Simulation summary

Calculations on Sr$_2$NiMnO$_6$ (Fm$\bar{3}$m) with r2SCAN+U yield a maximum on-site magnetic moment of 2.83 Bohr magnetons, a μ_0M_s of 0.31 T, an absolute DOS spin polarization at E$_F$ of 99 % and a min(E$_{non}$-FM) − E$_{FM}$ of 62.8 meV per magnetic atom.
Calculations on GaClF$_2$ (C2/m) with TASK yield a calculated E$_g$^dir − E$_g$ (TASK) of 0.22 eV.
With r2SCAN, we obtain for zinc-blende ZnTe a mass density of 5.60 g cm⁻³, a decomposition energy ΔE$_d$ (compound minus competing phases) of -403 meV per atom and an energy of cohesion of 2.43 eV/atom. In experiments on it, the density is 5.636 g/cm³ (300 K) and the cohesive energy is 109 kcal/mol, or 2.36 eV per atom.
With r2SCAN, we obtain for Ce$_2$In$_5$Bi (I4/mmm) a maximum on-site magnetic moment of 1.01 Bohr magnetons and an absolute DOS spin polarization at E$_F$ of 0.0 %.